Calculated properties

evGW0@PBEsol gives Cd$_8$SeTe$_7$ (P$\bar{4}$m2, no. 115) a computed E$_{gap}$ of 1.1 eV.

WC predicts that Y$_2$SiS (R$\bar{3}$m, no. 166) has a computed E$_{gap}$ of 0.0 eV.

B3LYP gives Sr2PbGe3Sb3As (Cm) (remark: doubtful) a computed E$_{gap}$ of 0.7 eV.

r²SCAN0 gives Cu$_2$Se (Pn$\bar{3}$m, no. 224) a computed E$_{gap}$ of 3.8 eV. As measured, Cu2Se (phase not stated) has a band gap of 1.4 eV (300 K, indirect).

rVV10 predicts that Po$_3$TeSe$_8$ (C2, no. 5) has a computed E$_{gap}$ of 0.3 eV.

HSE06 predicts that Mg$_6$GeO$_8$ (Fm$\bar{3}$m, no. 225) (biaxial ε$_∥$ = -3%, (001) plane) has a computed E$_{gap}$ of 6.4 eV.

HSE06 gives MnRe$_3$Ga$_4$Si$_4$ (I4mm, no. 107) (uniaxial ε_[110] = +3%, ε$_⊥$ = 0) a computed E$_{gap}$ of 0.8 eV.

rVV10 predicts that HfSn$_2$S$_6$ (P$\bar{3}$1m, no. 162) (lattice fixed to that of HfTi$_2$S$_6$) has a computed E$_{gap}$ of 0.6 eV.

LDA gives Li$_3$Cl$_2$At (Imm2, no. 44) ((001) biaxial strain, ε$_∥$ = +2.4%, ε$_⊥$ = 0) a computed E$_{gap}$ of 3.0 eV.

N12-SX gives HfFeNiSi$_2$ (I$\bar{4}$m2, no. 119) (under uniaxial strain of -1.6% in the [001] direction) a computed E$_{gap}$ of 0.0 eV.

HSE06 gives AgNO$_3$ (R$\bar{3}$c, no. 167) ([0001]–[11$\bar{2}$0] shear strain: +4.5%) a computed E$_{gap}$ of 3.3 eV.

PBEsol+DMFT predicts that Ba$_2$RuGaO$_6$ (Fm$\bar{3}$m, no. 225) (remark: not the ground state) has a computed E$_{gap}$ of 1.2 eV.